Bi_1 on clean GaN(101̄0)
functional: r2SCAN+rVV10
nearest-neighbour distance to N at the preferred adsorption site: 2.28 angstrom
height h at the preferred adsorption site, above the top atom of the clean surface: 2.00 angstrom
Bader charge at the preferred adsorption site: 0.33 e
absolute Hirshfeld spin moment of the adatom at its most stable site: 0.85 μB

diffusion of the pair of substitutional Sb and a vacancy on Si sites in bulk C11b WSi2
functional: DFT-PBEsol
remark: not checked against measurements
migration energy: 1.06 eV